Calculated properties

Task: estimate the PBEsol result for CrWVO6 [P-42_1m, No. 113] (+1.2% biaxial strain in the (001) plane).
Answer: perpendicular strain ε_⊥ along the (001) normal -0.988 %

Q: What does PBE give for Ba2TiSnO6 [P4/mmm, No. 123] (+1.5% biaxial strain in the (001) plane)?
A: The perpendicular strain ε_⊥ along the (001) normal is -0.965 %.

Q: What does PBEsol give for indium monotelluride (InTe) [I4/mcm, No. 140] (+3% biaxial strain in the (001) plane)?
A: The perpendicular strain ε_⊥ along the (001) normal is -1.523 %.

Task: estimate the PBEsol result for ordered SrHf0.5Ti0.5O3 [P4/mmm, No. 123] (-2% biaxial strain in the (001) plane).
Answer: perpendicular strain ε_⊥ along the (001) normal 1.052 %

Q: What does PBE give for CuAu-ordered GaSb0.5As0.5 [P-4m2, No. 115] (+1% biaxial strain in the (001) plane)?
A: The perpendicular strain ε_⊥ along the (001) normal is -0.885 %.

Q: What does PBE give for ordered Fe3Ge0.5Si0.5 [P4/mmm, No. 123] (-1% biaxial strain in the (001) plane)?
A: The perpendicular strain ε_⊥ along the (001) normal is 1.395 %.

Q: What does PBE give for CoNi4Si10 [I4/mmm] (+1% biaxial strain in the (001) plane)?
A: The perpendicular strain ε_⊥ along the (001) normal is -1.403 %.

Task: estimate the LDA result for ordered GaP0.4As0.6 [I-4m2, No. 119] (-2.4% biaxial strain in the (001) plane).
Answer: perpendicular strain ε_⊥ along the (001) normal 2.177 %